Computed values

RbTiTe2 (C2/c) was studied in r2SCAN+rVV10 shifted to the HSE06 gap, where its refractive index extrapolated to infinite wavelength equals 2.37, its electronic contribution to the dielectric constant equals 5.64, its index of refraction at 589 nm equals 2.73, its zero-frequency electronic birefringence Δn(0) equals 0.384, its double refraction for 589 nm light equals 0.793 and its direct-transition absorption onset at α = 1 × 10⁴ cm⁻¹ equals 2.26 eV. Rb2Cu2MnCl6 (C2/m) was studied in r2SCAN+U+rVV10 shifted to the HSE06 gap, where its refractive index extrapolated to infinite wavelength equals 1.79, its electronic contribution to the dielectric constant equals 3.19, its index of refraction at 589 nm equals 1.83, its zero-frequency electronic birefringence Δn(0) equals 0.042, its double refraction for 589 nm light equals 0.043 and its Vd equals 26.